DFT results

CoFe, thin (100)-oriented layer, approximately 8 Å thick, with Mn on the outermost Fe sites by GGA-PBE → magnetic moment per atom 2.4 μ_B/atom
NiClI (space group R3m) by LDA → magnetic moment per atom 0.6 μ_B/atom
rhombohedral CoGeLaMn (space group R3m, #160) by LDA → magnetic moment per atom 0.6 μ_B/atom
rhombohedral nickelous bromide (space group R-3m, #166) by LDA → magnetic moment per atom 0.7 μ_B/atom
tetragonal FeGa2Ge2Mo (space group P-4m2, #115) by LDA → magnetic moment per atom 0.4 μ_B/atom
monoclinic CoFe4 (space group C2/m, #12), (1 0 0)-oriented surface, slab thickness = 5.7 Å by GGA-PBEsol → magnetic moment per atom 2.6 μ_B/atom
tetragonal CuOTeV (space group P4/nmm, #129) by GGA-PBEsol → magnetic moment per atom 0.5 μ_B/atom
triclinic NbSe8TaV2 (space group P-1, #2) by r²SCAN → magnetic moment per atom 0.3 μ_B/atom